{"compound": "β-ZrF4(100) with one added ZrF4 unit", "system": "ligand transfer F* + HBr → Br* + HF, which hands Br to the added Zr atom (originally bonded to 6 F), 1.54 nm² cell", "method": "transition-state theory on ωB97M-V//r2SCAN+rVV10", "remark": "r2SCAN+rVV10 missed its lab check on barriers; the products lie above the transition state", "log10 of the rate per empty site in s⁻¹ for gas-phase reactant at 1 Torr crossing the barrier at 150 °C": 1.7, "log10 of the rate per empty site in s⁻¹ for gas-phase reactant at 1 Torr crossing the barrier at 250 °C": 1.8, "log10 of the rate per empty site in s⁻¹ for gas-phase reactant at 1 Torr crossing the barrier at 350 °C": 1.8, "log10(k/s⁻¹) from the adsorbed state at 150 °C": 8.2, "log10(k/s⁻¹) from the adsorbed state at 250 °C": 9.1, "log10(k/s⁻¹) from the adsorbed state at 350 °C": 9.7}
{"compound": "Si(110) surface with each topmost Si atom bonded to one H atom", "system": "etch step (*Si)(*SiH)2SiCl + HF(g) → (*Si)(*SiH)SiClF + *SiH2 (HF breaking the Si-Si chain bond), 1.25 nm² cell", "method": "transition-state theory on HSE06-D3(BJ)//r2SCAN+rVV10 with a CCSD(T) cluster correction", "remark": "r2SCAN+rVV10 missed its lab check on barriers", "log10 reaction rate (s⁻¹ per free site, from gas, 1 Torr, 25 °C)": -34.8, "log10 reaction rate (s⁻¹ per free site, from gas, 1 Torr, 250 °C)": -18.6, "log10 reaction rate (s⁻¹ per free site, from gas, 1 Torr, 600 °C)": -9.9, "log10(k/s⁻¹) for barrier crossing from the adsorbed state at 25 °C": -28.1}
{"compound": "α-cristobalite SiO2(101) with 4.9 single silanols per nm²", "system": "reaction O-SbCl2* + H → O-SbCl* + HCl (ligand's removal by a hydrogen atom; following O-H* + SbCl3 → O-SbCl2* + HCl; the grafted Sb is bonded to one O of the surface), 1.63 nm² cell", "method": "transition-state theory on ωB97M-V//r2SCAN+rVV10", "remark": "not checked against measurements", "base-10 logarithm of the per-site rate (s⁻¹, per free site) of barrier crossing from the gas at 1 Torr and 100 °C": 1.0, "base-10 logarithm of the per-site rate (s⁻¹, per free site) of barrier crossing from the gas at 1 Torr and 200 °C": 1.9, "base-10 logarithm of the per-site rate (s⁻¹, per free site) of barrier crossing from the gas at 1 Torr and 300 °C": 2.5, "base-10 logarithm of the per-site rate (s⁻¹, per free site) of barrier crossing from the gas at 1 Torr and 400 °C": 2.9}
{"compound": "H-covered Ge(001)-2×1", "system": "reaction GeCl2(g) + H* → GeHCl2* (insertion in a surface bond) at a surface Sn atom next to Ge, 2.56 nm² cell", "method": "transition-state theory on ωB97M-V//r2SCAN+rVV10 with a CCSD(T) cluster correction", "remark": "not checked against measurements", "base-10 logarithm of the per-site rate (s⁻¹, per free site) of barrier crossing from the gas at 1 Torr and 300 °C": -2.6, "base-10 logarithm of the per-site rate (s⁻¹, per free site) of barrier crossing from the gas at 1 Torr and 400 °C": -2.0, "base-10 logarithm of the per-site rate (s⁻¹, per free site) of barrier crossing from the gas at 1 Torr and 500 °C": -1.5, "log10(k/s⁻¹) from the adsorbed state at 300 °C": 3.1, "log10(k/s⁻¹) from the adsorbed state at 400 °C": 4.5, "log10(k/s⁻¹) from the adsorbed state at 500 °C": 5.6}
{"compound": "Ge(110), with one F on each top Ge atom", "system": "etch step (*Ge)(*GeF)2GeF + MeOH(g) → (*Ge)(*GeF)2Ge(OCH3) + HF(g) (MeOH replacing F), 1.36 nm² cell", "method": "transition-state theory on RPBE//r2SCAN+rVV10", "remark": "r2SCAN+rVV10 missed its lab check on barriers", "log10 of the rate per empty site in s⁻¹ for gas-phase reactant at 1 Torr crossing the barrier at 25 °C": -9.0, "log10 of the rate per empty site in s⁻¹ for gas-phase reactant at 1 Torr crossing the barrier at 250 °C": -4.8, "log10 of the rate per empty site in s⁻¹ for gas-phase reactant at 1 Torr crossing the barrier at 600 °C": -2.4}
{"compound": "amorphous InGaZnO4 with 6.9×10¹⁴ OH/cm²", "system": "reaction O-Zr(C5H5)(NMe2)2* + H2O → O-Zr(C5H5)(NMe2)(OH)* + HNMe2 (co-reactant's ligand exchange; following O-H* + ZrCp(NMe2)3 → O-Zr(C5H5)(NMe2)2* + HNMe2; the grafted Zr is bonded to two O of the surface), 1.16 nm² cell", "method": "transition-state theory on r2SCAN+rVV10", "remark": "this method missed its lab check on barriers; a higher saddle may lie on the way; a lower path may exist; one patch of a glass that a learned potential made; the products lie above the transition state; the saddle may be that of another motion", "base-10 logarithm of the per-site rate (s⁻¹, per free site) of barrier crossing from the gas at 1 Torr and 200 °C": 3.5, "base-10 logarithm of the per-site rate (s⁻¹, per free site) of barrier crossing from the gas at 1 Torr and 300 °C": 3.4, "base-10 logarithm of the per-site rate (s⁻¹, per free site) of barrier crossing from the gas at 1 Torr and 400 °C": 3.3, "log10(k/s⁻¹) from the adsorbed state at 100 °C": 2.4, "log10(k/s⁻¹) from the adsorbed state at 200 °C": 4.7, "log10(k/s⁻¹) from the adsorbed state at 300 °C": 6.3}
{"compound": "clean Au(111)", "system": "reaction WF6 → WF5* + F* (dissociative adsorption), 1.16 nm² cell", "method": "transition-state theory on rev-vdW-DF2//r2SCAN+rVV10", "remark": "r2SCAN+rVV10 missed its lab check on barriers", "base-10 logarithm of the per-site rate (s⁻¹, per free site) of barrier crossing from the gas at 1 Torr and 100 °C": -26.2, "base-10 logarithm of the per-site rate (s⁻¹, per free site) of barrier crossing from the gas at 1 Torr and 200 °C": -20.2, "base-10 logarithm of the per-site rate (s⁻¹, per free site) of barrier crossing from the gas at 1 Torr and 300 °C": -16.3, "base-10 logarithm of the per-site rate (s⁻¹, per free site) of barrier crossing from the gas at 1 Torr and 400 °C": -13.6, "log10(k/s⁻¹) from the adsorbed state at 100 °C": -18.1, "log10(k/s⁻¹) from the adsorbed state at 200 °C": -11.7}
{"compound": "(0001) surface of β-Si3N4 terminated by NH2 (6.0 nm⁻²) and NH (6.0 nm⁻²)", "system": "etch step (*N)2(*NH)Si(CH3) + HF(g) → (*N)2(*NH)SiF + CH4(g) (HF replacing CH3), 1.50 nm² cell", "method": "transition-state theory on rev-vdW-DF2//r2SCAN+rVV10", "remark": "r2SCAN+rVV10 missed its lab check on barriers; a higher saddle may lie on the way", "log10 reaction rate (s⁻¹ per free site, from gas, 1 Torr, 250 °C)": -8.7, "log10 reaction rate (s⁻¹ per free site, from gas, 1 Torr, 600 °C)": -3.9, "log10(k/s⁻¹) for barrier crossing from the adsorbed state at 25 °C": -19.6, "log10(k/s⁻¹) for barrier crossing from the adsorbed state at 250 °C": -5.4, "log10(k/s⁻¹) for barrier crossing from the adsorbed state at 600 °C": 2.1}
{"compound": "amorphous Ta2O5 with 4.7×10¹⁴ OH/cm²", "system": "reaction O-Zr(NMe2)3* + H2O → O-Zr(NMe2)2(OH)* + HNMe2 (co-reactant's ligand exchange; following O-H* + Zr(NMe2)4 → O-Zr(NMe2)3* + HNMe2; the grafted Zr is bonded to two O and one OH of the surface), 1.27 nm² cell", "method": "transition-state theory on rev-vdW-DF2//r2SCAN+rVV10", "remark": "r2SCAN+rVV10 missed its lab check on barriers; a higher saddle may lie on the way; one patch of a glass that a learned potential made; the reference surface relaxed to a lower form; the starting fragment isn't quite the equation's", "base-10 logarithm of the per-site rate (s⁻¹, per free site) of barrier crossing from the gas at 1 Torr and 100 °C": 0.6, "base-10 logarithm of the per-site rate (s⁻¹, per free site) of barrier crossing from the gas at 1 Torr and 200 °C": 1.0, "base-10 logarithm of the per-site rate (s⁻¹, per free site) of barrier crossing from the gas at 1 Torr and 300 °C": 1.2, "base-10 logarithm of the per-site rate (s⁻¹, per free site) of barrier crossing from the gas at 1 Torr and 400 °C": 1.4, "log10(k/s⁻¹) from the adsorbed state at 100 °C": 1.6, "log10(k/s⁻¹) from the adsorbed state at 200 °C": 3.9}
{"compound": "hexagonal La2O3(0001) hydroxylated to 10.0 OH/nm²", "system": "reaction O-AlMe(OiPr)* + H2O → O-Al(OH)(OiPr)* + CH4 (co-reactant's ligand exchange; following O-H* + AlMe2(OiPr) → O-AlMe(OiPr)* + CH4; the grafted Al is bonded to one O and one OH of the surface), 1.20 nm² cell", "method": "transition-state theory on ωB97M-V//r2SCAN+rVV10", "remark": "r2SCAN+rVV10 missed its lab check on barriers", "base-10 logarithm of the per-site rate (s⁻¹, per free site) of barrier crossing from the gas at 1 Torr and 100 °C": -5.8, "base-10 logarithm of the per-site rate (s⁻¹, per free site) of barrier crossing from the gas at 1 Torr and 200 °C": -4.3, "base-10 logarithm of the per-site rate (s⁻¹, per free site) of barrier crossing from the gas at 1 Torr and 300 °C": -3.3, "base-10 logarithm of the per-site rate (s⁻¹, per free site) of barrier crossing from the gas at 1 Torr and 400 °C": -2.5, "log10(k/s⁻¹) from the adsorbed state at 100 °C": -3.6, "log10(k/s⁻¹) from the adsorbed state at 200 °C": -0.3}
{"compound": "otherwise clean InAs(001) with the β2(2×4) reconstruction", "system": "reaction AsH3(g) + Cl* → AsH2* + HCl(g) (exchange with a surface group; the molecule's H atom bonds to the surface group's Cl atom, and the rest of the molecule stays on the surface) at a surface In atom at the trench's edge, a neighbouring As bears H, 2.96 nm² cell", "method": "transition-state theory on rev-vdW-DF2//r2SCAN+rVV10", "remark": "not checked against measurements; the barrier may be largely the molecule's release from another site", "base-10 logarithm of the per-site rate (s⁻¹, per free site) of barrier crossing from the gas at 1 Torr and 400 °C": -3.1, "base-10 logarithm of the per-site rate (s⁻¹, per free site) of barrier crossing from the gas at 1 Torr and 550 °C": -2.0, "base-10 logarithm of the per-site rate (s⁻¹, per free site) of barrier crossing from the gas at 1 Torr and 700 °C": -1.2, "log10(k/s⁻¹) from the adsorbed state at 400 °C": 3.6, "log10(k/s⁻¹) from the adsorbed state at 550 °C": 5.2, "log10(k/s⁻¹) from the adsorbed state at 700 °C": 6.4}
{"compound": "SnF4(001) surface", "system": "ligand transfer F* + TiCl4 → Cl* + TiFCl3, which hands Cl to a top Sn atom (originally bonded to 6 F; already with 1 Cl in place of as many F), 1.65 nm² cell", "method": "transition-state theory on ωB97M-V//r2SCAN+rVV10", "remark": "r2SCAN+rVV10 missed its lab check on barriers; a lower path may exist; the products lie above the transition state; the saddle may be that of another motion", "log10 of the rate per empty site in s⁻¹ for gas-phase reactant at 1 Torr crossing the barrier at 150 °C": -4.9, "log10 of the rate per empty site in s⁻¹ for gas-phase reactant at 1 Torr crossing the barrier at 250 °C": -4.0, "log10 of the rate per empty site in s⁻¹ for gas-phase reactant at 1 Torr crossing the barrier at 350 °C": -3.4, "log10(k/s⁻¹) from the adsorbed state at 150 °C": 2.4, "log10(k/s⁻¹) from the adsorbed state at 250 °C": 4.0, "log10(k/s⁻¹) from the adsorbed state at 350 °C": 5.1}
{"compound": "amorphous HfO2 with 6.7 OH per nm²", "system": "reaction O-ZrCl3* + H2O → O-ZrCl2(OH)* + HCl (co-reactant's ligand exchange; following O-H* + ZrCl4 → O-ZrCl3* + HCl; the grafted Zr is bonded to one O and one OH of the surface), 1.19 nm² cell", "method": "transition-state theory on RPBE//r2SCAN+rVV10", "remark": "r2SCAN+rVV10 missed its lab check on barriers; a higher saddle may lie on the way; one patch of a glass that a learned potential made; the barrier may be largely the molecule's release from another site; the saddle may be that of another motion", "log10 reaction rate (s⁻¹ per free site, from the gas, 1 Torr, 200 °C)": -0.7, "log10 reaction rate (s⁻¹ per free site, from the gas, 1 Torr, 300 °C)": 0.3, "log10 reaction rate (s⁻¹ per free site, from the gas, 1 Torr, 400 °C)": 0.9, "log10(k/s⁻¹) from the adsorbed state at 100 °C": 4.8, "log10(k/s⁻¹) from the adsorbed state at 200 °C": 7.1, "log10(k/s⁻¹) from the adsorbed state at 300 °C": 8.6}
{"compound": "clean InN(0001)-2×2 with In adatoms", "system": "reaction SiH2Cl2(g) → SiH2Cl* + Cl* (dissociative adsorption; SiH2Cl goes to the In adatom and Cl to the In rest atom) at an adatom and the nearest rest atom (bare In and bare In), 1.30 nm² cell", "method": "transition-state theory on rev-vdW-DF2//r2SCAN+rVV10", "remark": "r2SCAN+rVV10 missed its lab check on barriers; a lower path may exist; its electronic state is in doubt; the path was followed in a higher electronic state", "base-10 logarithm of the per-site rate (s⁻¹, per free site) of barrier crossing from the gas at 1 Torr and 400 °C": 0.3, "base-10 logarithm of the per-site rate (s⁻¹, per free site) of barrier crossing from the gas at 1 Torr and 550 °C": 0.6, "base-10 logarithm of the per-site rate (s⁻¹, per free site) of barrier crossing from the gas at 1 Torr and 700 °C": 0.8, "log10(k/s⁻¹) from the adsorbed state at 400 °C": 8.2, "log10(k/s⁻¹) from the adsorbed state at 550 °C": 8.9, "log10(k/s⁻¹) from the adsorbed state at 700 °C": 9.5}
{"compound": "bare C-type (bixbyite) Y2O3(111)", "system": "etch step *Y + *OH + HCl(g) → *Y-Cl + H2O(g) (HCl turning OH into H2O; once the site has reacted with 1 HCl), 1.94 nm² cell", "method": "transition-state theory on HSE06-D3(BJ)//r2SCAN+rVV10", "remark": "not checked against measurements", "log10 reaction rate (s⁻¹ per free site, from gas, 1 Torr, 25 °C)": 1.2, "log10 reaction rate (s⁻¹ per free site, from gas, 1 Torr, 250 °C)": 1.9, "log10 reaction rate (s⁻¹ per free site, from gas, 1 Torr, 600 °C)": 2.4, "log10(k/s⁻¹) for barrier crossing from the adsorbed state at 25 °C": 4.4, "log10(k/s⁻¹) for barrier crossing from the adsorbed state at 250 °C": 7.7, "log10(k/s⁻¹) for barrier crossing from the adsorbed state at 600 °C": 9.4}
{"compound": "clean InSb (110)", "system": "reaction H2S(g) → SH* + H* (dissociative adsorption; SH goes to the In atom and H to the Sb atom) at two bonded surface atoms (bare In and bare Sb), 1.80 nm² cell", "method": "transition-state theory on rev-vdW-DF2//r2SCAN+rVV10", "remark": "r2SCAN+rVV10 missed its lab check on barriers", "base-10 logarithm of the per-site rate (s⁻¹, per free site) of barrier crossing from the gas at 1 Torr and 300 °C": -0.4, "base-10 logarithm of the per-site rate (s⁻¹, per free site) of barrier crossing from the gas at 1 Torr and 400 °C": 0.1, "base-10 logarithm of the per-site rate (s⁻¹, per free site) of barrier crossing from the gas at 1 Torr and 500 °C": 0.5, "log10(k/s⁻¹) from the adsorbed state at 300 °C": 5.0, "log10(k/s⁻¹) from the adsorbed state at 400 °C": 6.2, "log10(k/s⁻¹) from the adsorbed state at 500 °C": 7.1}
{"compound": "clean Ru(0001)", "system": "etch step CHF3(g) → CHF2 (on 2 Ru) + F (on 1 Ru) (CHF3 breaking its C-F bond), 1.01 nm² cell", "method": "transition-state theory on r2SCAN+rVV10", "remark": "not checked against measurements; a lower path may exist; its electronic state is in doubt", "log10 of the rate per empty site in s⁻¹ for gas-phase reactant at 1 Torr crossing the barrier at 25 °C": -20.0, "log10 of the rate per empty site in s⁻¹ for gas-phase reactant at 1 Torr crossing the barrier at 250 °C": -10.1, "log10 of the rate per empty site in s⁻¹ for gas-phase reactant at 1 Torr crossing the barrier at 600 °C": -4.6, "log10(k/s⁻¹) from the adsorbed state at 25 °C": -13.9, "log10(k/s⁻¹) from the adsorbed state at 250 °C": -2.5, "log10(k/s⁻¹) from the adsorbed state at 600 °C": 3.7}
{"compound": "clean AlN(000-1) with a 2×2 Al-adatom reconstruction", "system": "reaction N2H4(g) → NH2* + NH2* (dissociative adsorption; NH2 goes to the Al adatom and NH2 to the N rest atom) at an adatom and the nearest rest atom (bare Al and bare N), 1.00 nm² cell", "method": "transition-state theory on rev-vdW-DF2//r2SCAN+rVV10", "remark": "r2SCAN+rVV10 missed its lab check on barriers", "base-10 logarithm of the per-site rate (s⁻¹, per free site) of barrier crossing from the gas at 1 Torr and 1600 °C": 4.4, "log10(k/s⁻¹) from the adsorbed state at 1100 °C": 8.7, "log10(k/s⁻¹) from the adsorbed state at 1350 °C": 9.3, "log10(k/s⁻¹) from the adsorbed state at 1600 °C": 9.8}
{"compound": "bare Ni(111)", "system": "reaction NH3 → NH2* + H* (dissociative adsorption), 0.83 nm² cell", "method": "transition-state theory on rev-vdW-DF2//r2SCAN+rVV10", "remark": "r2SCAN+rVV10 missed its lab check on barriers", "base-10 logarithm of the per-site rate (s⁻¹, per free site) of barrier crossing from the gas at 1 Torr and 200 °C": -0.1, "base-10 logarithm of the per-site rate (s⁻¹, per free site) of barrier crossing from the gas at 1 Torr and 300 °C": 0.4, "base-10 logarithm of the per-site rate (s⁻¹, per free site) of barrier crossing from the gas at 1 Torr and 400 °C": 0.8, "log10(k/s⁻¹) from the adsorbed state at 100 °C": -2.6, "log10(k/s⁻¹) from the adsorbed state at 200 °C": 0.6, "log10(k/s⁻¹) from the adsorbed state at 300 °C": 2.6}
{"compound": "hydroxylated α-Al2O3(0001), with 15.3 bridging OH per nm²", "system": "reaction O-H* + BF3 → O-BF2* + HF (first ligand exchange), 1.37 nm² cell", "method": "transition-state theory on r2SCAN+rVV10", "remark": "this method missed its lab check on barriers; a higher saddle may lie on the way; the products lie above the transition state", "log10 reaction rate (s⁻¹ per free site, from the gas, 1 Torr, 400 °C)": 3.6, "log10(k/s⁻¹) from the adsorbed state at 100 °C": -2.7, "log10(k/s⁻¹) from the adsorbed state at 200 °C": 0.7, "log10(k/s⁻¹) from the adsorbed state at 300 °C": 2.8, "log10(k/s⁻¹) from the adsorbed state at 400 °C": 4.4}
{"compound": "ScF3(100), fivefold site", "system": "ligand transfer F* + SOCl2 → Cl* + SOFCl, which hands Cl to a top Sc atom (originally bonded to 5 F), 1.62 nm² cell", "method": "transition-state theory on HSE06-D3(BJ)//r2SCAN+rVV10", "remark": "r2SCAN+rVV10 missed its lab check on barriers; a lower path may exist; the products lie above the transition state", "log10 of the rate per empty site in s⁻¹ for gas-phase reactant at 1 Torr crossing the barrier at 250 °C": 0.9, "log10 of the rate per empty site in s⁻¹ for gas-phase reactant at 1 Torr crossing the barrier at 350 °C": 0.8, "log10(k/s⁻¹) from the adsorbed state at 150 °C": -0.1, "log10(k/s⁻¹) from the adsorbed state at 250 °C": 2.3, "log10(k/s⁻¹) from the adsorbed state at 350 °C": 3.9}
{"compound": "clean (010) facet of α-MoO3", "system": "ligand transfer O* + CH3COCl → O-CO(CH3)* + Cl*, which hands Cl to a top Mo atom (originally bonded to 6 O), 1.29 nm² cell", "method": "transition-state theory on ωB97M-V//r2SCAN+rVV10", "remark": "not checked against measurements; the slab may be too thin", "log10 of the rate per empty site in s⁻¹ for gas-phase reactant at 1 Torr crossing the barrier at 150 °C": -14.4, "log10 of the rate per empty site in s⁻¹ for gas-phase reactant at 1 Torr crossing the barrier at 250 °C": -11.5, "log10 of the rate per empty site in s⁻¹ for gas-phase reactant at 1 Torr crossing the barrier at 350 °C": -9.5, "log10(k/s⁻¹) from the adsorbed state at 150 °C": -6.9, "log10(k/s⁻¹) from the adsorbed state at 250 °C": -3.3, "log10(k/s⁻¹) from the adsorbed state at 350 °C": -0.8}
{"compound": "otherwise clean GaN(11-20)", "system": "reaction H2O(g) + C2H5* → OH* + C2H6(g) (exchange with a surface group; the molecule's H atom bonds to the surface group's C atom, and the rest of the molecule stays on the surface) at a surface Ga atom, a neighbouring N bears H, 1.14 nm² cell", "method": "transition-state theory on HSE06-D3(BJ)//r2SCAN+rVV10", "remark": "not checked against measurements", "base-10 logarithm of the per-site rate (s⁻¹, per free site) of barrier crossing from the gas at 1 Torr and 700 °C": 2.8, "base-10 logarithm of the per-site rate (s⁻¹, per free site) of barrier crossing from the gas at 1 Torr and 900 °C": 2.8, "base-10 logarithm of the per-site rate (s⁻¹, per free site) of barrier crossing from the gas at 1 Torr and 1100 °C": 2.8, "log10(k/s⁻¹) from the adsorbed state at 700 °C": 6.6, "log10(k/s⁻¹) from the adsorbed state at 900 °C": 7.7, "log10(k/s⁻¹) from the adsorbed state at 1100 °C": 8.6}
{"compound": "OH-covered bixbyite In2O3(111), bridging OH site density 3.4 per nm²", "system": "reaction O-InCl2* + H2O → O-InCl(OH)* + HCl (co-reactant's ligand exchange; following O-H* + InCl3 → O-InCl2* + HCl; the grafted In is bonded to one O and one OH of the surface), 1.78 nm² cell", "method": "transition-state theory on ωB97M-V//r2SCAN+rVV10", "remark": "r2SCAN+rVV10 missed its lab check on barriers; a higher saddle may lie on the way; the products lie above the transition state; the saddle may be that of another motion", "base-10 logarithm of the per-site rate (s⁻¹, per free site) of barrier crossing from the gas at 1 Torr and 200 °C": -3.2, "base-10 logarithm of the per-site rate (s⁻¹, per free site) of barrier crossing from the gas at 1 Torr and 300 °C": -2.1, "base-10 logarithm of the per-site rate (s⁻¹, per free site) of barrier crossing from the gas at 1 Torr and 400 °C": -1.2, "log10(k/s⁻¹) from the adsorbed state at 100 °C": -7.6, "log10(k/s⁻¹) from the adsorbed state at 200 °C": -2.9, "log10(k/s⁻¹) from the adsorbed state at 300 °C": 0.2}